Computed values

zinc metasilicate in C2/m, +2% uniaxial strain parallel to [010] / LDA / E(ε) − E(0): 3.608 meV atom⁻¹ / σ (uniaxial, tension positive): 6.205 GPa
MgHF in F-43m / LDA / volume: 9.2 Å3/atom